Al3Sc intermetallic [Pm-3m, no. 221], isolated 1.3 nm thick (110) slab, 9 atomic layers, both faces Al-terminated, with 4.2 Cl atoms/nm² adsorbed in an ordered layer on the top face, 300 K, current along [001]
functional: RPBE on rescaled r2SCAN geometries
remark: not checked against measurements
ballistic conductance per unit width for a Fermi level shift of -0.2 eV: 8.99 G₀/nm
ballistic conductance per unit width for a Fermi level shift of -0.1 eV: 9.69 G₀/nm
ballistic conductance per unit width for a Fermi level shift of +0.1 eV: 8.46 G₀/nm
ballistic conductance per unit width for a Fermi level shift of +0.2 eV: 8.23 G₀/nm

gaseous n-C3F7OCH3, name: heptafluoropropyl methyl ether
functional: binary-encounter-Bethe (BEB) theory on G0W0 levels//ωB97X-D3(BJ)
remark: not checked against measurements
total electron ionization cross section at 15 eV: 0.227 Å²
total electron ionization cross section at 20 eV: 2.07 Å²
total electron ionization cross section at 30 eV: 7.05 Å²
total electron ionization cross section at 50 eV: 12.9 Å²
total electron ionization cross section at 70 eV: 15.4 Å²
total electron ionization cross section at 100 eV: 16.5 Å²

gallium phosphide GaP, Hf-for-Ga substitution, charge 0, spin 1/2, about D2 symmetry, nucleus: Ga with 4 P at 2.35 to 2.36 Å, 3.9 Å from the atom with the most spin, mean of 4 alike, the lower in isotropic coupling's size of 2 such
functional: HSE06 hybrid DFT
remark: the isotropic part lacks core polarization
Fermi contact term for ⁶⁹Ga: 22.3 MHz
b(⁶⁹Ga) (axial hf term, A∥ = a + 2b): 0.40 MHz

the gas-phase dissociative electron attachment e⁻ + NbHEt4 → NbEt4⁻ (rearranged) + H
functional: B2GP-PLYP-D3(BJ)//ωB97X-D3(BJ)
remark: not checked against measurements
0 K thermochemical limit for the reaction: 1.73 eV

Si, defect pair of the Mn interstitial and a substitutional Ga atom, charge +1, spin 5/2, about C3v symmetry, nucleus: Mn with 1 Ga at 2.47 Å and 9 Si at 2.52 to 2.82 Å, part of the defect and with the most spin
functional: PBEsol on HSE06 geometries
Voronoi spin population of the atom: 3.446 electrons

amorphous oxide with a metal composition of In:Ga:Zn = 3:1:1, Zn atom (bonded to 4 O; 1.96 Å from the defect) at an O vacancy with one H 3.9 Å away (charge +1; as H on metal; the missing O was bonded to 1 In and 3 Zn; the metals nearest to the vacant site are Zn at 2.0 Å, Zn at 2.1 Å, Zn at 2.4 Å, In at 2.5 Å and In at 3.0 Å)
functional: r2SCAN meta-GGA
remark: such values missed their lab check; a learned potential made the glass
⁶⁷Zn quadrupole coupling C_Q (eQV_zz/h): 27.5 MHz
EFG tensor asymmetry: 0.44

amorphous oxide with a metal composition of In:Ga:Zn = 1:1:2, Ga atom (bonded to 4 O; 2.70 Å from the defect) at interstitial H (charge +1; as a hydroxyl; nearest metals Ga at 2.4 Å, Zn at 2.5 Å, Ga at 2.7 Å, Zn at 2.8 Å and In at 2.9 Å)
functional: r2SCAN meta-GGA
remark: such values missed their lab check; a learned potential made the glass
nuclear quadrupole coupling constant C_Q of ⁷¹Ga: 14.3 MHz
EFG tensor asymmetry: 0.28

bixbyite In2O3 [Ia-3, no. 206], defect pair of a Zn-for-In substitution and a Hf-for-In substitution, charge 0, on the In site with 6 O at 2.13 to 2.23 Å and the In site with 6 O at 2.18 Å, atom: Zn with 6 O at 2.11 to 2.34 Å, part of the defect
functional: r2SCAN meta-GGA
ground-state q_Bader(Zn): 1.36 e

tetragonal (P42/nmc) HfO2 with Gd on 12.5% of the cation sites and compensating vacancies on 3.12% of the O sites, clamped to the polar phase's (001) plane at 0% biaxial strain, in its own lowest orientation, one quasi-random Hf28Gd4O62 cell
functional: DFT-LDA
remark: the same calculation in r2SCAN+rVV10 missed its lab check; the tetragonal cell is distorted, and is tetragonal only on average
energy relative to the polar o-phase (Pca2_1) film: -5.2 meV per formula unit

the reaction SiH3CH3* → CH3* + SiH3* on Co/Si-terminated CoSi(100) precovered with 8.5 Cl per nm², 1.17 nm² cell
functional: harmonic transition-state theory on RPBE//rev-vdW-DF2
remark: the saddle has no imaginary mode on a rigid slab; the layer rearranges into a higher form than its reference, and a lower one may exist
log10 of the probability of reaction per impinging gas molecule at 300 °C, provided the layer does not block it: -41.7

bare β-Si3N4(10-10), surface N atom (bonded to 3 Si; 2.0 Å below the adsorbate-free surface's top heavy atom; N-Si 1.75 to 1.77 Å; one of 2 alike) beside intact adsorbed SiMe3(NMe2), coverage 0.76 per nm²
functional: r2SCAN on r2SCAN+rVV10 geometries
remark: a bond of the surface opens
ground-state partial charge on N from Bader analysis: -2.32 e
Bader charge on core-ionised N, counting the hole's positive charge: -1.75 e

nitrogen on the oxygen site near the interface of a-HfO2 on a-In3GaZn2O8, 0.5 Å into the amorphous HfO2 from interface 1, at a site bonded to 2 Hf + 1 In + 1 Zn
functional: r2SCAN meta-GGA
remark: one site in one model; a metastable level in HSE06; includes a wider rearrangement of the stack; the same calculation in HSE06 missed its lab check
(+1/0) charge transition level above the VBM of amorphous In3GaZn2O8: 0.60 eV

HfSiO4 [I41/amd], B on Si's site, net spin 2 μB at charge +1 and 1 μB at charge 0
functional: HISS
remark: the same atoms are lower as another defect; the carrier changes its orbital on the way; from an extrapolated curve; such barriers missed their lab check, and real ones can be far lower
classical hole trapping barrier from configuration-coordinate potential energy curves, defect charge 0 before capture: 0.03 eV

the reaction Ru(chd)(CO)3* + O* → Ru(cyclo[CH2CHCHCHCHCH])(CO)3* + OH* on Ru(10-15), chd: 1,3-cyclohexadiene
functional: harmonic transition-state theory on r2SCAN+rVV10//rev-vdW-DF2
remark: the same calculation in rev-vdW-DF2 missed its lab check on barriers; the barrier may be far too high, as the path may not begin at the reactant's lowest pose
log10(k_f/s⁻¹) at 200 °C, per site at unit coverages: -6.2
log10(k_f/s⁻¹) at 300 °C, per site at unit coverages: -3.0
log10(k_f/s⁻¹) at 400 °C, per site at unit coverages: -0.7

reaction of the OH⁻ anion with AlCl2(H2O)–AsH2 (model compound for AlAs) that cleaves the Al–As linkage in water, 3 further explicit waters, etchant at 1 mol/L, an alternative to the lowest path found, hydrolysis
functional: r2SCAN-D4/SMD//B3LYP-D4
remark: this method missed its lab check; the metal has fewer neighbors than in many solids, so may react far more easily than its film; the metal may hold too few waters; ωB97M-V's barriers on metals are below measured ones
Gibbs free energy barrier at 25 °C (largest rise from the reactants or any preceding minimum): 45.0 kJ/mol

m-HfO2, defect pair of a La-for-Hf substitution and a C-for-O substitution, on the O site with 4 Hf neighbours at a mean 2.20 Å, net spin 0 μB at charge -1 and 1 μB at charge -2, in a metastable form at charge -1
functional: HISS
remark: a lower electronic state was found; such values missed their lab check
E_em for electron capture at q = -1 (vertical, if radiative): 2.42 eV
vertical photoionization energy for electron emission from charge state -2: 4.27 eV